formula	space group	system	theory	remark	result
SiC	#186	Ge_Si at the (4,1) SF on (0001), polytype 4H, Zhdanov indices listed towards the silicon face, defect charge 0, with respect to its h site in the unfaulted crystal	HSE06 on r²SCAN geometries (VASP)	not checked against measurements	site energy ΔE in a cubic stacking environment, 0.3 Å from the centre of the planar defect towards the cation-terminated face 0.019 eV; E_site (cubic stacking, 2.2 Å from the fault midplane toward the anion face) 0.018 eV; relative energy of the site with local hexagonal stacking 2.8 Å from the fault midplane on the cation-face side 0.001 eV
IrSc2	#227	DFT-r2SCAN optimised crystal structure	PBEsol + Boltzmann transport with a constant relaxation time	the same calculation in r2SCAN missed its lab check on Hall coefficients for a constant mean free path	ordinary Hall coefficient for ωcτ ≪ 1 at 295 K (RH < 0 for electrons) -12.5 ×10⁻¹⁰ m³/C
product complex (PC) of H2O(g) + Si(OCH3)(OSiH3)3(g) → Si(OH)(OSiH3)3(g) + CH3OH(g)	-	singlet; second reactant: a molecular model of a methoxy group; surface modeled: silica	ωB97X-D3(BJ)	-	d(C–O) for the bond formed by the reaction 1.43 Å; Mayer bond order (MBO) of the C–O bond created during the reaction 0.93
a free-standing (001) film of 3 cation layers cut from monoclinic (P21/c) HfO2	-	bare	r²SCAN+rVV10	not checked against measurements; it may have no barrier to the lower form; only metastable	ECoN in cation layer 1 (numbered from the side with the higher vacuum level) 4.9; ECoN in cation layer 2 (numbered from the side with the higher vacuum level) 6.3; ECoN in cation layer 3 (numbered from the side with the higher vacuum level) 5.0
gaseous Ta(NEt2)	-	name: (diethylamido)tantalum	PBE0-D3(BJ)//ωB97X-D3(BJ)	-	change in electronic energy from triplet to quintet 0.15 eV
Si(NH2)2F-NHSiH3 + H3O⁺ acid hydrolysis reaction in water (Si–N cleavage, silicon nitride cluster model)	-	associative attack at 1 molar etchant, with 6 more water molecules included explicitly	LC-ωPBE-D3(BJ)/SMD//B3LYP-D4	this method missed its lab check; in ωB97M-V/SMD it lies below a neighboring minimum, so is no barrier from that side	ΔG‡ of TS2 (2 H transfers) measured from the separated reactants at 25 °C -20.2 kJ/mol; ΔG(TS5) vs. separated reactants (H transfer, 25 °C) -58.9 kJ/mol
SiH(NMe2)3 adsorbed on bare AlN(10-10)	-	coverage 1.08 per nm², reacted: split into SiC4H13N2 (on Al and N) and C2H6N (on Al), 1 Si-N bond opened	ωB97M-V//r²SCAN+rVV10	not checked against measurements; other products may be lower	reactive adsorption energy from the gas (negative if exothermic) -4.39 eV
gaseous ZnH(SH)	-	name: hydrido(sulfanyl)zinc	ωB97X-D3(BJ)	-	distance from central Zn to ligand H 1.529 Å; d(Zn–S) 2.167 Å; angle subtended at Zn by H and S 179 deg
amorphous 2:1:2 indium-gallium-zinc oxide	-	O atom (bonded to 1 In and 3 Zn; 3.22 Å from the defect) at an O vacancy (charge 0; the missing O was bonded to 2 In and 2 Zn; nearest metals Zn at 1.6 Å, Zn at 1.7 Å, In at 1.9 Å, In at 2.6 Å and Ga at 3.4 Å)	LAK on r²SCAN geometries	such values missed their lab check; a learned potential made the glass	¹⁷O C_Q 1.48 MHz
loss of one H atom from adsorbed CH3C(CH2)NH to the Cu(111) surface, leaving CH3C(CH2)N* and H*	-	-	rev-vdW-DF2	this method missed its lab check	activation energy (Ea) relative to the adsorbed reactant state 1.65 eV
monoclinic ZrO2	#14	Cu-for-Zr substitution, charge 0, spin 1/2, about C1 symmetry, nucleus: Zr with 7 O at 2.08 to 2.18 Å, 2.08 Å from the atom with the most spin	PBEsol on HSE06 geometries	hardly checked against measurements for such a metal; the isotropic part is numerically unsure by about 3 MHz; the isotropic part lacks core polarization	isotropic ⁹¹Zr HFCC 11.2 MHz
otherwise H-covered Si(110)	-	reaction NH3(g) → NH2* + H* (dissociative adsorption) at two bonded surface atoms (bare Si and bare Si), 1.25 nm² cell	transition-state theory on HSE06-D3(BJ)//r²SCAN+rVV10 with a ωB97M-V cluster correction	r2SCAN+rVV10 missed its lab check on barriers	log rate (base 10, s⁻¹ per free site) with the gas at 1 Torr as the initial state, at 600 °C 4.0; log rate (base 10, s⁻¹ per free site) with the gas at 1 Torr as the initial state, at 800 °C 3.7; log rate (base 10, s⁻¹ per free site) with the gas at 1 Torr as the initial state, at 1000 °C 3.6; lg(k/s⁻¹), adsorbed state → TS, at 400 °C 4.6; lg(k/s⁻¹), adsorbed state → TS, at 600 °C 6.5; lg(k/s⁻¹), adsorbed state → TS, at 800 °C 7.7
the first transition state in the aqueous cleavage of the Si-O bond of Si(OSiH3)2(CH3)-OSiH3 (a cluster model of a low-k organosilicate) by HF2⁻ with NH4⁺	-	3 further explicit waters, etchant at 1 mol/L, its parts already together, associative path; at this point: Si-F forms	B3LYP-D4/C-PCM	-	r(Si–O_leaving) 1.723 Å; imaginary frequency magnitude 101 cm⁻¹; r(Si–F, forming) 2.133 Å; ∠(incoming group···central atom–leaving group) 177 deg
an antiparallel bilayer of SnS2 sliding from AbC AcB to AbC BaC stacking	-	under a vertical pressure of 1 GPa, sites lettered from the bottom, anions in capitals	rev-vdW-DF2	not checked against measurements; sensitive to the choice of valence shells	activation energy for interlayer sliding 29.56 meV per unit cell; sliding energy barrier per unit area 2.526 meV/Å^2; peak interlayer shear stress τ_max 601 MPa
gas-phase reaction [Ca(acac)2]2 → 2 Ca(acac)2	-	acac: acetylacetonato	a collision-limit estimate on r²SCAN-D4//PBE0-D3(BJ)	not checked against measurements	log10 of an upper bound on the high-pressure rate constant in s⁻¹ at 200 °C 0.7; log10 of an upper bound on the high-pressure rate constant in s⁻¹ at 300 °C 4.0; log10 of an upper bound on the high-pressure rate constant in s⁻¹ at 400 °C 6.2
amorphous InGaZnO4 with 6.9 OH per nm²	-	etch step HBr(g) → Br (on 1 Ga) + H (on 1 O) (HBr splitting its H-Br bond, starting over Zn and O), 1.16 nm² cell	r²SCAN+rVV10	not checked against measurements; no saddle was found; one patch of a glass that a learned potential made; the surface is metastable, as it has a lower form	ETS − EIS 0.00 eV
isolated neutral Mo–Re diatomic system	-	lowest electronic state identified	scalar-relativistic r²SCAN	-	highest occupied molecular orbital (HOMO) energy at r = 1.4 Å -3.53 eV; highest occupied molecular orbital (HOMO) energy at r = 1.5 Å -3.58 eV; highest occupied molecular orbital (HOMO) energy at r = 1.6 Å -3.55 eV; highest occupied molecular orbital (HOMO) energy at r = 1.8 Å -3.60 eV; highest occupied molecular orbital (HOMO) energy at r = 2 Å -3.84 eV
bare Mo(110) surface	-	surface Mo atom (bonded to 10 Mo, and to Mo and Cl of the adsorbate; level with the adsorbate-free surface's top heavy atom; one of 3 alike) beside the adsorbed product of the step MoCl4* → MoCl3* + Cl* (earlier: MoCl5 dissociates at its bond to Cl), adsorbed at an areal density of 0.89/nm²	r²SCAN ΔSCF on r²SCAN+rVV10 geometries	its lab check passed, but had no case like this; the product may have lower forms	Mo 3d5/2 binding energy (referenced to the Fermi level, calibrated to one measured line) 227.76 eV; XPS chemical shift of Mo 3d5/2 from the substrate component -0.14 eV; initial-state contribution to the substrate-referenced molybdenum 3d5/2 binding-energy shift -0.12 eV; core-hole screening contribution to the Mo 3d5/2 BE shift relative to the substrate signal -0.02 eV
HfN	#225	under [100] uniaxial tensile stress	r2SCAN	-	Cauchy stress at 1% tensile strain 5.72 GPa; Cauchy stress at 2.5% tensile strain 12.9 GPa; Cauchy stress at 5% tensile strain 22.0 GPa; Cauchy stress at 7.5% tensile strain 28.7 GPa
zinc-blende InAs	#216	H in an interstitial position, defect charge +1, concentration 1e20 cm⁻³, carrier-phonon scattering not included	HSE06 (partly with r²SCAN force constants) + T-matrix and Boltzmann transport	the same calculation in r2SCAN missed its lab check on dopants that give free carriers; the defect's scattering is probably a little low; rough, as an atom is too loosely held to be harmonic	lattice thermal conductivity at 300 K with a boundary scattering length of 20 nm 2.79 W m-1 K-1; lattice thermal conductivity at 300 K with a boundary scattering length of 100 nm 5.31 W m-1 K-1; lattice thermal conductivity at 300 K with a boundary scattering length of 1000 nm 8.99 W m-1 K-1
aqueous Ti(OH)3-OTi(OH)3 + NH3 reaction (Ti–O cleavage, TiO2 cluster model)	-	3 additional explicit water molecules, 1 M etchant, pathway in which the metal first binds the incoming group	B3LYP-D4/C-PCM	this method missed its lab check; the metal has fewer neighbors than in many solids, so may react far more easily than its film; the metal may hold too few waters; ωB97M-V's barriers on metals are below measured ones; forms with a further bridge, which can be much lower, were left out	ΔG at 25 °C from the lower to the upper of the two points defining the ωB97M-V barrier 72.1 kJ/mol
gaseous FeOF	-	name: fluorooxoiron	r²SCAN-D4//ωB97X-D3(BJ)	not checked against measurements; a ground state's spin is unsure	vertical ionization energy 11.03 eV; electron affinity at the fixed neutral geometry 2.21 eV; EA (adiabatic) 2.23 eV
polar orthorhombic (Pca21) ZrO2 with La on 6.25% of the cation sites and Ta on 6.25% of the cation sites	-	(001) film at +2% biaxial strain, one quasi-random Zr28La2Ta2O64 cell	r²SCAN+rVV10	-	cell volume per cation 35.47 Å^3; average anion off-centering along the polar direction, relative to the fluorite sites 0.249 Å; mean in-plane stress (tensile positive) 7.2 GPa
the aqueous cleavage of the Si-N bond of SiF3-NHSiH3 (a cluster model of silicon nitride) by OH⁻	-	3 further explicit waters, etchant at 1 mol/L, associative path	ωB97M-V/SMD//B3LYP-D4	this method missed its lab check	electronic energy of the third intermediate (an adduct) with respect to the isolated reactants -113.3 kJ/mol; Eel(TS4, Si–N cleavage) − Eel(separated reactants) -111.6 kJ/mol; electronic energy change from the isolated reactants to the product complex -174.7 kJ/mol